Computed values

cubic perovskite strontium zirconium trioxide by r²SCAN, of the electrons alone, at long wavelengths → index of refraction 2.050, optical anisotropy Δn 0.000
BaB2O4 (space group Pbcn) by r²SCAN, of the electrons alone, at long wavelengths → index of refraction 1.632, optical anisotropy Δn 0.139 [measured: BaB2O4 (β, R3c): refractive index = 1.66 (single crystal), size of the birefringence = 0.11]
KClO2 (space group Cmcm) by r²SCAN, of the electrons alone, at long wavelengths → index of refraction 1.580, optical anisotropy Δn 0.230
Na₂LiB₃O₆ (space group C2/c) by r²SCAN, of the electrons alone, at long wavelengths → index of refraction 1.558, optical anisotropy Δn 0.115
Cs₄CaF₆ (space group R3̄c) by r²SCAN, of the electrons alone, at long wavelengths → index of refraction 1.497, optical anisotropy Δn 0.007
KHfF₅ (space group Cmcm) by r²SCAN, of the electrons alone, at long wavelengths → index of refraction 1.412, optical anisotropy Δn 0.042
Na₂LiTaS₄ (space group I4̄2m) by r²SCAN, of the electrons alone, at long wavelengths → index of refraction 2.162, optical anisotropy Δn 0.059
NdOBr (space group P4/nmm) by r²SCAN, of the electrons alone, at long wavelengths → index of refraction 2.099, optical anisotropy Δn 0.072
LiBe2F5 (space group P21) by r²SCAN, of the electrons alone, at long wavelengths → index of refraction 1.338, optical anisotropy Δn 0.001
TaPtIn (space group F4̄3m) by r²SCAN, of the electrons alone → index of refraction 4.421, optical anisotropy Δn 0.000
Y₂PtSe₂ (space group P3̄m1) by r²SCAN, of the electrons alone, at long wavelengths → index of refraction 2.993, optical anisotropy Δn 0.678
LiSbF₆ (lithium antimony hexafluoride) (space group R3̄) by r²SCAN, of the electrons alone → index of refraction 1.424, optical anisotropy Δn 0.001